First-principles data

When a free-standing 0.59 nm diameter [100] nanowire of ZrSi2 (Cmcm) (6 atoms per repeat, as Zr2Si4) is calculated with RPBE on rescaled r2SCAN geometries, the density of states at the Fermi level is 0.750 states/(eV atom).
We ran PBEsol on rescaled r2SCAN geometries on a free-standing 4.28 nm thick (010) film of TiSi2 (Cmcm) (31 atomic layers, both faces Si-terminated and cut 1.99 Å above the next Ti layer) and found that its density of states at the Fermi level is 0.341 states/(eV atom).
We ran RPBE on rescaled r2SCAN geometries on an unsupported (10$\bar{1}$0) film with a thickness of 1.84 nm, made of Cu$_{2}$Al$_{3}$ (P$\bar{3}$m1) (16 atomic layers, both faces Al-terminated) and found that its density of states at the Fermi level is 0.374 states/(eV atom).
We ran LDA on PBEsol geometries on randomly placed Pt atoms on Mo sites in Mo (Im-3m) (12.0 per 100 lattice sites) and found that its density of states at the Fermi level is 0.75 states/(eV atom).
When a free-standing 1.11 nm thick (001) film of NiSi (Pnma) (16 atomic layers, both faces Si-terminated and cut 0.59 Å above the next Ni layer, with 5.9 Cl atoms/nm² adsorbed in an ordered layer on the top face) is calculated with r2SCAN, the N(E$_{F}$) per atom of the conductor is 0.379 states/(eV atom).